First-principles data

clean Si(001)-2×1, with its top two layers of Ge, band of the As-H stretch of AsH2 bonded to Ge (2 modes per cell) at the reacting site after the step AsH3(g) → AsH2* + H* (at the two atoms of one dimer (bare Ge and bare Ge)), 2.4 nm² cell by r2SCAN+rVV10 (remark: the product may have lower forms) → intensity-weighted harmonic frequency ΣI_iω_i/ΣI_i 2141 cm-1, Morse-estimated fundamental ν_01 2060 cm-1, harmonic frequency of the deuterated isotopologue (D replacing H) 1525 cm-1
bixbyite indium sesquioxide [Ia-3], Zn substituting for In adjacent to Si substituting for In, charge 0, C1 symmetry, local vibrational mode: the 3rd highest of 4 found about its light atoms by HSE06 at r2SCAN's lattice (remark: its lab check passed, but had no case like this; the structure may be metastable in r2SCAN) → harmonic frequency 753 cm-1
hydroxylated (-111) surface of monoclinic ZrO2 with 4.5 bridging OH groups per nm², band of the Hf-Cl stretch of Cl bonded to Hf (one mode per cell) at the reacting site before the step O-HfCl3* + H2O → O-HfCl2(OH)* + HCl (earlier: HfCl4 binds at O-H and loses Cl as HCl), 1.3 nm² cell by r2SCAN+rVV10 (remark: such values missed their lab check in r2SCAN+rVV10; less sure, as it couples to atoms that were held) → harmonic vibrational frequency 343 cm-1, harmonic frequency of the deuterated isotopologue (D replacing H) 341 cm-1
hafnium zirconate [Pc], W substituting for Hf adjacent to N substituting for O, polar orthorhombic phase, Hf and Zr in alternate (001) planes, charge +3, at a 3-fold site of O, C1 symmetry, local vibrational mode: the highest of 2, mainly a stretch of W-N by HSE06 at r2SCAN's lattice (remark: its lab check passed, but had no case like this; the structure may be metastable in r2SCAN) → harmonic frequency 948 cm-1